Computed values

Calculations on CaMgO2 in Pmmn with PBEsol yield a cell volume per atom of 11.5 Å^3/atom.
Calculations on Ga2STe2 in Imm2 with LDA (remark: doubtful: it includes the strain energy of another functional's geometry) yield a formation energy of -0.38 eV per atom.
Calculations on Al2TeSe4 in I4/m (uniaxial strain ε = -2% along [110]) with evGW0@r2SCAN yield a theoretical lowest direct bandgap of 3.066 eV.
Calculations on Ni2Cu3 in R-3m with r2SCAN yield an a of 2.488 angstrom, a c-axis lattice parameter of 30.66 angstrom, a ρ of 9.331 g/cm^3 and a ⟨d_NN⟩ of 2.488 angstrom.
With PET-OMat-S (machine-learned potential), we obtain for FeBi2 in I4/mcm (remark: without LO-TO splitting) a maximum zone-center phonon frequency (no LO-TO splitting) of 111 cm⁻¹.
With SCAN, we obtain for zinc-blende MgSe (ε_biax = -2.25% in the (110) plane, all other strains zero) a strain energy of 10.46 meV per atom and a ⟨σ_∥⟩ (tension positive) of -2.843 GPa.
Calculations on MgGeSe2 in P6_3mc (fixed MgGeS2 cell) with r2SCAN yield a theoretical lowest direct bandgap of 2.249 eV.
Calculations on SnZnSe2 in Pmmn with r2SCAN+rVV10 yield a median energy of optical transitions of 2.728 eV.
Calculations on Ag2CdSnS2Se2 in Fmm2 with r2SCAN yield a formation energy of -0.44 eV per atom.
Calculations on MoPt5 in Cmmm with PET-OMat-S (machine-learned potential) yield a cell volume per atom of 15.6 Å^3/atom.
With PET-MAD-S 1.6 (machine-learned potential), we obtain for CsAuF6 in R-3m ((0001) plane strained biaxially by +1%) a cell volume per atom of 19.0 Å^3/atom.
Calculations on Fe2Co2NiPt3 in Fmmm with r2SCAN yield a theoretical electronic band gap of 0.00 eV.
Calculations on Rb4Au4Se2TeS in Imm2 (external pressure of 2 GPa) with PBEsol (remark: without LO-TO splitting) yield a maximum zone-center phonon frequency (no LO-TO splitting) of 341 cm⁻¹.
Calculations on Ti4C3Si in Pmm2 with SevenNet-l3i5 (machine-learned potential) (remark: doubtful: it relaxed to a cell whose proportions differ from the given one's by over 8%) yield a G_H of 52.96 GPa, a Hill-averaged Young's modulus of 141.6 GPa, a Hill-averaged Poisson ratio of 0.337, a longitudinal acoustic velocity (polycrystalline average) of 7.013 km/s, a speed of sound (shear waves, polycrystal) of 3.478 km/s and a θ_D^el of 506.0 K.
With rev-vdW-DF2, we obtain for La2AlSi in Pmc2_1 a formation energy of -0.60 eV per atom.
Calculations on Al3BN4 in P-43m with PBEsol yield a softest optical mode frequency at q = 0 (negative if unstable) of 331.3 cm⁻¹, a mean electronic dielectric constant ε_∞ of 4.893, a directionally averaged long-wavelength refractive index of 2.212 and a refractive index difference n_e − n_o of 0.000.